Relaxed structures from a DFT study of one Pb atom on free-standing monolayer 1H-MoTe2 with one Te vacancy in the upper face

They can include metastable forms and reference structures, such as a clean host or a free molecule. Learned potentials proposed many of the starting structures, and made any amorphous part.

A slab (Mo21PbTe41), relaxed in r2SCAN+rVV10:
63
Lattice="15.928 3.0653 0 -10.6187 12.2614 0 0 0 18" pbc="T T F"
Te -0.002 0.031 6.922
Te -1.777 3.094 6.995
Te 1.775 3.092 6.998
Te 5.311 3.098 7.039
Te 8.849 3.102 7.035
Te 12.387 3.106 6.998
Te -3.542 6.161 7.03
Te -0.001 6.164 7.032
Te 3.54 6.16 7.035
Te 7.077 6.163 7.039
Te 10.615 6.167 7.04
Te -5.312 9.228 7.033
Te -1.771 9.229 7.026
Te 1.771 9.229 7.031
Te 5.306 9.225 7.041
Te 8.842 9.228 7.036
Te -7.08 12.3 6.995
Te -3.542 12.296 7.03
Te -0.001 12.294 7.033
Te 3.544 12.291 6.997
Te 7.069 12.291 7
Mo 1.713 1.018 8.75
Mo 14.215 4.088 8.75
Mo 5.294 1.046 8.82
Mo -3.527 4.111 8.821
Mo -0.002 4.093 8.802
Mo 3.526 4.106 8.823
Mo 7.083 4.122 8.836
Mo 10.633 4.117 8.823
Mo -5.312 7.179 8.828
Mo -1.776 7.186 8.825
Mo 1.773 7.187 8.828
Mo 5.307 7.178 8.837
Mo 8.842 7.189 8.837
Mo -0.001 10.246 8.825
Mo -7.103 10.264 8.804
Mo -3.538 10.253 8.825
Mo 3.538 10.267 8.822
Mo 7.072 10.266 8.825
Mo -1.775 13.319 8.828
Mo 1.792 13.329 8.804
Mo 5.305 13.381 8.753
Te -1.739 3.044 10.596
Te 1.734 3.04 10.594
Te 5.301 3.09 10.619
Te 8.863 3.098 10.626
Te 12.453 3.098 10.596
Te -0.003 6.145 10.605
Te 3.529 6.149 10.626
Te -3.536 6.154 10.622
Te 7.077 6.163 10.637
Te 10.627 6.162 10.619
Te -5.326 9.238 10.606
Te -1.772 9.228 10.624
Te 1.773 9.236 10.622
Te 5.304 9.237 10.62
Te 8.84 9.242 10.627
Te -7.143 12.293 10.597
Te -3.551 12.294 10.622
Te 0.014 12.302 10.606
Te 3.568 12.349 10.599
Te 7.045 12.351 10.597
Pb -0.002 0.036 11.078

A slab (Mo21PbTe41), relaxed in r2SCAN+rVV10:
63
Lattice="15.928 3.0653 0 -10.6187 12.2614 0 0 0 18" pbc="T T F"
Pb 5.309 13.293 6.156
Te -0.004 0.146 8.136
Te 12.305 3.088 8.102
Te 3.39 12.188 8.121
Te 7.228 12.184 8.121
Te -7.005 12.28 8.101
Te -1.804 3.108 8.169
Te 1.798 3.105 8.174
Te 5.314 3.073 8.248
Te 8.821 3.072 8.239
Te -3.537 6.138 8.23
Te -0.004 6.129 8.231
Te 3.539 6.125 8.238
Te 10.607 6.138 8.243
Te -5.246 9.193 8.214
Te -1.754 9.19 8.228
Te 1.755 9.159 8.22
Te 5.307 9.152 8.187
Te 8.865 9.158 8.23
Te -3.533 12.262 8.224
Te -0.06 12.262 8.216
Te 7.076 6.122 8.251
Mo 5.308 13.297 9.733
Mo 1.837 0.981 9.862
Mo 14.083 4.054 9.861
Mo -7.048 10.276 9.946
Mo 1.738 13.344 9.946
Mo -3.533 4.092 10.019
Mo -0.005 4.059 9.99
Mo 3.527 4.084 10.025
Mo 7.077 4.09 10.048
Mo 10.627 4.07 10.007
Mo 1.771 7.145 10.032
Mo 8.84 7.148 10.044
Mo -5.312 7.157 10.018
Mo -1.771 7.155 10.031
Mo 5.302 7.157 10.031
Mo -3.512 10.225 10.026
Mo 0.014 10.221 10.016
Mo 3.561 10.207 9.974
Mo 7.053 10.207 9.975
Mo -5.325 13.257 10.005
Mo -1.794 13.291 10.031
Te 3.618 12.391 11.659
Te 6.999 12.39 11.658
Te 1.724 2.945 11.755
Te -1.735 2.952 11.755
Te 5.287 3.039 11.816
Te 8.865 3.069 11.832
Te 12.466 3.064 11.779
Te -3.541 6.124 11.823
Te -0.002 6.094 11.808
Te 3.53 6.116 11.833
Te 7.066 6.137 11.844
Te 10.635 6.117 11.814
Te -5.331 9.223 11.786
Te -1.751 9.201 11.826
Te 1.801 9.219 11.804
Te 5.305 9.234 11.804
Te 8.82 9.228 11.808
Te -7.164 12.254 11.781
Te -3.56 12.264 11.826
Te 0.026 12.289 11.787

A slab (Mo21PbTe41), relaxed in r2SCAN+rVV10:
63
Lattice="15.928 3.0653 0 -10.6187 12.2614 0 0 0 18" pbc="T T F"
Pb 13.963 3.195 5.943
Te 5.312 15.259 8.26
Te -1.769 3.08 8.371
Te 1.788 3.057 8.398
Te 0.008 6.133 8.444
Te -5.309 9.188 8.445
Te -0.006 12.236 8.438
Te 3.534 12.194 8.372
Te 7.082 12.214 8.384
Te -7.097 12.283 8.419
Te 5.317 3.056 8.46
Te 8.844 3.057 8.453
Te 12.432 3.063 8.509
Te -3.541 6.116 8.465
Te 3.548 6.113 8.463
Te 7.089 6.115 8.482
Te 10.618 6.141 8.45
Te -1.774 9.181 8.452
Te 1.769 9.175 8.459
Te 5.315 9.16 8.459
Te 8.851 9.182 8.456
Te -3.538 12.256 8.462
Mo 1.62 0.994 10.121
Mo 14.355 4.149 10.124
Mo 5.299 13.296 10.092
Mo 0 4.051 10.199
Mo 3.53 4.054 10.242
Mo 10.607 4.109 10.233
Mo -1.764 7.138 10.248
Mo 12.421 7.107 10.241
Mo -7.118 10.229 10.197
Mo -3.541 10.206 10.247
Mo -0.007 10.206 10.247
Mo 3.553 10.21 10.237
Mo 7.077 10.215 10.238
Mo 1.811 13.207 10.21
Mo -5.33 13.277 10.24
Mo -1.751 13.281 10.249
Mo 7.089 4.06 10.266
Mo -5.32 7.145 10.251
Mo 1.777 7.135 10.252
Mo 5.309 7.128 10.267
Mo 8.868 7.154 10.265
Te 12.551 3.075 11.913
Te -1.685 2.984 12.037
Te 1.704 2.956 11.993
Te -3.534 6.101 12.032
Te 0.006 6.086 12.025
Te -5.35 9.214 12.02
Te -1.774 9.182 12.047
Te 1.78 9.195 12.038
Te 5.312 9.194 12.045
Te -7.229 12.271 11.969
Te -3.553 12.255 12.036
Te 0.031 12.257 12.035
Te 3.615 12.314 11.997
Te 7.013 12.342 11.98
Te 5.295 3.039 12.051
Te 8.885 3.054 12.055
Te 3.529 6.091 12.053
Te 7.092 6.114 12.057
Te 10.65 6.116 12.053
Te 8.839 9.21 12.055

A slab (Mo21PbTe41), relaxed in r2SCAN+rVV10:
63
Lattice="15.928 3.0653 0 -10.6187 12.2614 0 0 0 18" pbc="T T F"
Pb -1.06 1.515 5.937
Te 0.022 0.005 8.316
Te -1.751 3.112 8.409
Te 1.82 3.064 8.395
Te 12.384 3.067 8.401
Te 10.61 6.137 8.443
Te -3.539 6.157 8.435
Te 0.032 6.154 8.442
Te -5.295 9.212 8.438
Te 1.784 9.203 8.444
Te 3.541 12.245 8.394
Te 7.105 12.235 8.363
Te -7.066 12.294 8.401
Te 0.001 12.261 8.446
Te 5.337 3.076 8.468
Te 8.865 3.074 8.468
Te 3.564 6.136 8.464
Te 7.093 6.131 8.47
Te -1.757 9.204 8.45
Te 5.324 9.19 8.457
Te 8.86 9.197 8.45
Te -3.528 12.276 8.454
Mo 1.7 0.997 10.133
Mo 14.233 4.097 10.106
Mo 5.366 13.325 10.088
Mo 5.302 1.023 10.243
Mo -3.535 4.096 10.215
Mo 0.054 4.067 10.197
Mo 3.543 4.075 10.245
Mo 10.658 4.102 10.239
Mo -1.761 7.147 10.234
Mo -5.301 7.164 10.237
Mo 1.791 7.17 10.247
Mo -7.106 10.248 10.19
Mo -3.531 10.23 10.242
Mo 0.018 10.22 10.245
Mo 3.554 10.233 10.229
Mo 7.094 10.251 10.228
Mo 1.793 13.296 10.21
Mo 7.102 4.093 10.269
Mo 5.329 7.154 10.262
Mo 8.863 7.163 10.256
Mo -1.757 13.287 10.254
Te -1.701 3.004 11.974
Te 1.734 2.971 12.002
Te 5.311 3.059 12.049
Te 8.897 3.072 12.049
Te 12.529 3.089 11.978
Te -3.528 6.125 12.028
Te 0.02 6.107 12.014
Te 3.544 6.12 12.048
Te 10.657 6.139 12.037
Te -5.337 9.227 12.01
Te -1.76 9.196 12.033
Te 1.797 9.22 12.044
Te 5.325 9.227 12.033
Te 8.852 9.229 12.038
Te -7.187 12.268 11.991
Te -3.545 12.268 12.044
Te 0.041 12.277 12.03
Te 3.63 12.358 11.962
Te 7.037 12.362 11.99
Te 7.1 6.141 12.063

A slab (Mo21PbTe41), relaxed in r2SCAN+rVV10:
63
Lattice="15.928 3.0653 0 -10.6187 12.2614 0 0 0 18" pbc="T T F"
Te 5.228 15.304 5.609
Pb 0.085 0.047 8.224
Te 12.424 3.038 8.733
Te 3.525 12.306 8.727
Te -1.723 2.913 8.826
Te 1.804 3.019 8.759
Te 5.343 3.086 8.777
Te 8.869 3.077 8.792
Te -3.53 6.09 8.798
Te 0.009 6.116 8.763
Te 3.553 6.13 8.796
Te 10.63 6.134 8.795
Te 7.092 6.155 8.803
Te -5.318 9.194 8.765
Te -1.778 9.178 8.786
Te 1.775 9.201 8.784
Te 5.307 9.224 8.793
Te 8.826 9.233 8.806
Te -0.022 12.249 8.763
Te -7.101 12.303 8.758
Te -3.55 12.265 8.786
Te 6.969 12.382 8.829
Mo 1.607 0.92 10.504
Mo 14.345 3.72 10.513
Mo 0.056 4.052 10.534
Mo -7.078 10.278 10.539
Mo 1.77 13.284 10.541
Mo 5.073 13.629 10.508
Mo 5.296 1.058 10.573
Mo 3.569 4.061 10.577
Mo 7.099 4.101 10.592
Mo 10.665 4.078 10.578
Mo -1.755 7.124 10.575
Mo 1.766 7.145 10.578
Mo 12.422 7.089 10.584
Mo -5.306 7.163 10.583
Mo 5.311 7.175 10.593
Mo 8.861 7.173 10.596
Mo -3.557 10.212 10.574
Mo -0.004 10.218 10.571
Mo 3.54 10.265 10.573
Mo 7.039 10.284 10.588
Mo -1.769 13.285 10.576
Te -1.652 2.849 12.287
Te 1.752 2.962 12.311
Te 12.493 3.049 12.346
Te -7.171 12.29 12.316
Te 3.566 12.358 12.348
Te 6.94 12.477 12.284
Te 5.327 3.072 12.391
Te 8.883 3.067 12.376
Te -3.523 6.09 12.364
Te 0.007 6.077 12.363
Te 3.536 6.119 12.371
Te 10.649 6.123 12.38
Te 7.089 6.153 12.388
Te -5.346 9.217 12.365
Te -1.777 9.181 12.363
Te 1.772 9.204 12.364
Te 5.299 9.244 12.381
Te 8.827 9.252 12.377
Te -3.556 12.263 12.361
Te 0.006 12.262 12.363

A slab (Mo21PbTe41), relaxed in r2SCAN+rVV10:
63
Lattice="15.928 3.0653 0 -10.6187 12.2614 0 0 0 18" pbc="T T F"
Pb 0.038 0.023 7.102
Te -1.81 3.102 7.145
Te 12.348 3.075 7.112
Te 3.494 6.246 7.118
Te -3.473 12.176 7.114
Te 7.117 12.205 7.136
Te 3.544 12.268 7.108
Te 8.748 3.037 7.189
Te 1.626 3.143 7.213
Te -3.552 6.105 7.189
Te 7.002 6.072 7.207
Te 10.581 6.087 7.242
Te -0.023 6.2 7.208
Te -5.26 9.121 7.215
Te 8.842 9.138 7.195
Te -1.769 9.176 7.185
Te 1.742 9.234 7.17
Te 5.294 9.215 7.245
Te -7.082 12.104 7.22
Te 0.015 12.283 7.239
Te 5.088 2.949 7.348
Mo 6.99 4.036 9.007
Mo 10.564 3.987 8.986
Mo -3.542 4.095 9.002
Mo -0.141 4.191 9.017
Mo 13.927 4.213 8.963
Mo 3.347 4.392 9.026
Mo -5.306 7.078 9.005
Mo 5.248 7.128 9
Mo 8.774 7.111 9.001
Mo -1.807 7.164 9.004
Mo 1.779 7.227 9.004
Mo -7.051 10.039 9.017
Mo -3.491 10.205 9.006
Mo -0.012 10.193 8.99
Mo 7.127 10.213 9.002
Mo 3.462 10.274 8.984
Mo -5.138 12.984 9.023
Mo 5.336 13.027 8.96
Mo -1.83 13.272 8.991
Mo 1.859 13.348 8.961
Mo 3.04 1.762 9.066
Te 0.254 0.148 10.099
Te 5.11 2.959 10.706
Te 5.282 9.225 10.748
Te 0.041 12.297 10.723
Te 8.77 3.034 10.799
Te -1.818 3.08 10.839
Te 12.367 3.061 10.821
Te -3.551 6.1 10.82
Te 7.004 6.079 10.798
Te 10.583 6.075 10.753
Te -0.023 6.215 10.809
Te -5.249 9.113 10.805
Te 8.838 9.137 10.811
Te -1.755 9.184 10.814
Te 1.748 9.254 10.815
Te 7.092 12.209 10.844
Te 3.544 12.295 10.821
Te 1.651 3.245 10.875
Te 3.503 6.275 10.898
Te -6.98 12.075 10.867
Te -3.435 12.177 10.896

A slab (Mo21PbTe41), relaxed in r2SCAN+rVV10:
63
Lattice="15.928 3.0653 0 -10.6187 12.2614 0 0 0 18" pbc="T T F"
Te 5.471 15.086 6.79
Te -6.883 12.159 6.943
Te -1.895 3.26 7.041
Te 1.586 2.954 7.15
Te -0.02 6.261 7.09
Te -5.252 9.164 7.147
Te 7.102 12.165 7.137
Te 5.249 3.038 7.169
Te 3.472 6.078 7.218
Te 7.012 6.094 7.238
Te 10.533 6.08 7.224
Te -3.568 6.179 7.168
Te 5.267 9.171 7.224
Te 8.819 9.153 7.232
Te -1.737 9.267 7.206
Te -3.457 12.3 7.223
Te 8.899 3.096 7.315
Te 1.781 9.239 7.252
Te 3.54 12.341 7.335
Te 0.098 12.382 7.309
Te 12.777 3.337 7.715
Mo 1.933 0.635 8.696
Mo -0.548 1.526 8.657
Mo 3.421 3.965 8.943
Mo -0.176 4.283 8.888
Mo -7.06 10.186 8.891
Mo -5.352 13.248 8.944
Mo 5.523 13.395 8.924
Mo 6.978 4.041 9.024
Mo 1.704 7.134 9.001
Mo 5.242 7.124 9.022
Mo 8.79 7.12 9.034
Mo -5.309 7.171 8.982
Mo -1.758 7.185 8.97
Mo 12.229 7.207 8.965
Mo -3.546 10.234 8.983
Mo 7.039 10.209 9.01
Mo 0.006 10.273 9.039
Mo 3.575 10.213 9.051
Mo -1.739 13.301 9.082
Mo 10.59 4.181 9.16
Mo 1.796 13.323 9.208
Te 1.459 2.742 10.497
Te -1.9 2.971 10.617
Te -7.139 12.168 10.733
Te 5.166 2.996 10.775
Te 3.439 6.01 10.762
Te -0.054 6.145 10.82
Te 6.998 6.09 10.817
Te -3.547 6.161 10.774
Te -5.322 9.205 10.759
Te -1.789 9.214 10.788
Te 1.764 9.186 10.809
Te 5.306 9.153 10.837
Te 8.829 9.211 10.786
Te -3.585 12.267 10.789
Te 3.675 12.287 10.836
Te 7.138 12.309 10.783
Te 8.756 3.089 10.869
Te 10.551 6.212 10.882
Te -0.019 12.249 10.917
Te 12.147 3.013 11.194
Pb 15.241 3.074 11.21

A slab (Mo21PbTe41), relaxed in r2SCAN+rVV10:
63
Lattice="15.928 3.0653 0 -10.6187 12.2614 0 0 0 18" pbc="T T F"
Pb 14.081 4.296 6.112
Te 12.073 2.9 7.707
Te 3.542 12.149 7.927
Te -6.983 12.226 7.935
Te -0.037 12.187 8.033
Te 7.078 12.206 8.029
Te 5.248 3.069 8.147
Te 8.785 3.109 8.108
Te -3.556 6.141 8.126
Te -0.027 6.173 8.098
Te 10.565 6.172 8.068
Te 5.299 9.136 8.118
Te -5.317 9.186 8.08
Te -1.797 9.172 8.116
Te 1.75 9.161 8.108
Te 8.831 9.172 8.121
Te -3.524 12.27 8.092
Te 1.688 3.061 8.168
Te 3.495 6.067 8.179
Te 7.023 6.102 8.156
Te 5.276 15.303 8.168
Te -1.812 2.951 8.554
Mo 1.855 13.199 9.705
Mo 5.245 13.204 9.725
Mo 1.902 0.844 9.774
Mo 10.642 4.164 9.815
Mo -7.116 10.253 9.824
Mo -1.778 7.148 9.944
Mo 1.725 7.149 9.935
Mo 5.265 7.125 9.949
Mo 8.819 7.123 9.922
Mo -5.331 7.171 9.902
Mo -3.561 10.226 9.885
Mo -0.021 10.209 9.891
Mo 3.531 10.228 9.862
Mo 7.067 10.221 9.889
Mo -5.335 13.254 9.879
Mo -1.732 13.298 9.862
Mo 3.451 3.999 9.954
Mo 7.024 4.062 9.951
Mo -0.029 4.292 9.995
Mo 12.201 7.229 9.967
Mo -0.599 1.413 10.399
Te 12.919 3.205 11.207
Te 0.102 12.327 11.607
Te 3.55 12.325 11.62
Te 6.998 12.35 11.612
Te 1.522 2.787 11.694
Te 5.252 2.999 11.732
Te 8.938 3.076 11.652
Te 3.477 6.072 11.732
Te 7.043 6.113 11.739
Te 10.564 6.072 11.741
Te -3.608 6.204 11.749
Te -5.368 9.232 11.656
Te -1.795 9.236 11.701
Te 1.773 9.234 11.69
Te 5.281 9.221 11.691
Te 8.817 9.204 11.695
Te -7.095 12.206 11.697
Te -3.517 12.282 11.661
Te -0.009 6.246 11.82
Te -1.853 3.327 11.888

A slab (Mo21PbTe41), relaxed in r2SCAN+rVV10:
63
Lattice="15.928 3.0653 0 -10.6187 12.2614 0 0 0 18" pbc="T T F"
Te 3.563 14.325 5.59
Pb 0.261 0.133 6.942
Te -1.662 2.915 8.79
Te 1.767 2.928 8.833
Te 5.351 3.082 8.814
Te 8.926 3.097 8.82
Te 12.556 3.121 8.818
Te -3.503 6.115 8.802
Te 0.039 6.114 8.798
Te 3.562 6.106 8.822
Te 10.655 6.148 8.805
Te 7.11 6.15 8.817
Te -5.309 9.232 8.791
Te -1.739 9.217 8.806
Te 1.822 9.229 8.818
Te 5.32 9.222 8.807
Te 8.839 9.255 8.803
Te -7.187 12.321 8.825
Te -3.531 12.297 8.816
Te 0.058 12.3 8.798
Te 3.656 12.376 8.811
Te 6.987 12.441 8.797
Mo 1.428 0.813 10.569
Mo 5.288 1.055 10.606
Mo 14.566 3.884 10.557
Mo -3.472 4.036 10.581
Mo 0.032 4.033 10.575
Mo 3.562 4.04 10.61
Mo 7.13 4.103 10.615
Mo 10.711 4.125 10.616
Mo -1.732 7.149 10.586
Mo -5.293 7.179 10.582
Mo 1.798 7.153 10.603
Mo 5.332 7.165 10.611
Mo 8.878 7.196 10.6
Mo -3.532 10.24 10.591
Mo -7.108 10.275 10.573
Mo 0.042 10.25 10.596
Mo 3.599 10.28 10.614
Mo 7.051 10.31 10.583
Mo -1.725 13.31 10.602
Mo 1.862 13.338 10.575
Mo 5.314 13.743 10.557
Te -1.665 2.905 12.344
Te 1.731 2.901 12.348
Te 12.615 3.112 12.349
Te 6.978 12.448 12.336
Te 5.343 3.072 12.41
Te 8.931 3.086 12.403
Te -3.504 6.113 12.362
Te 0.026 6.098 12.377
Te 3.553 6.108 12.396
Te 7.118 6.158 12.402
Te 10.67 6.166 12.392
Te -5.322 9.232 12.371
Te -1.744 9.21 12.376
Te 1.812 9.229 12.389
Te 5.338 9.235 12.397
Te 8.842 9.272 12.374
Te -7.225 12.302 12.354
Te -3.532 12.283 12.383
Te 0.074 12.304 12.38
Te 3.676 12.429 12.355

A slab (Mo21PbTe41), relaxed in r2SCAN+rVV10:
63
Lattice="15.928 3.0653 0 -10.6187 12.2614 0 0 0 18" pbc="T T F"
Te 5.067 15.22 6.974
Te 12.227 3.06 7.114
Te 3.413 12.171 7.064
Te 8.713 3.03 7.244
Te -1.838 3.107 7.175
Te -3.561 6.089 7.242
Te 3.493 6.229 7.209
Te -5.231 9.123 7.24
Te -1.768 9.133 7.242
Te 1.717 9.181 7.232
Te 8.824 9.167 7.238
Te -3.463 12.158 7.186
Te -0.043 12.239 7.24
Te 7.146 12.24 7.154
Te -0.007 6.112 7.305
Te 6.993 6.082 7.283
Te 10.534 6.104 7.26
Te 5.284 9.205 7.262
Te 1.697 3.079 7.367
Te -7.039 12.143 7.358
Te 5.12 2.957 7.456
Mo 5.198 13.132 8.783
Mo 13.942 4.123 8.883
Mo 10.51 4.019 9.016
Mo -5.312 7.095 9.045
Mo 12.348 7.113 9.03
Mo -0.027 10.186 9.039
Mo 3.465 10.254 9.007
Mo 7.078 10.258 9.012
Mo -1.807 13.257 9.05
Mo 1.776 13.31 8.952
Mo 7.013 4.046 9.095
Mo -0.147 4.08 9.1
Mo 3.393 4.408 9.146
Mo -1.803 7.126 9.061
Mo 8.766 7.147 9.051
Mo 1.777 7.201 9.085
Mo 5.248 7.159 9.068
Mo -6.976 10.052 9.067
Mo -3.482 10.174 9.068
Mo -5.059 12.99 9.13
Mo 3.16 1.779 9.248
Pb 0.607 0.582 9.695
Te -1.869 2.968 10.847
Te 5.189 2.98 10.845
Te 12.359 3.05 10.777
Te -3.566 6.057 10.849
Te 10.548 6.084 10.805
Te 8.798 9.201 10.837
Te 5.284 9.272 10.798
Te 0.045 12.277 10.785
Te 3.546 12.351 10.76
Te 6.979 12.369 10.759
Te 8.793 3.029 10.867
Te 7.018 6.116 10.863
Te -0.039 6.152 10.865
Te -5.23 9.085 10.879
Te -1.744 9.142 10.869
Te 1.749 9.259 10.86
Te 1.708 3.3 11.026
Te 3.521 6.321 10.993
Te -6.865 12.031 10.981
Te -3.367 12.142 10.979
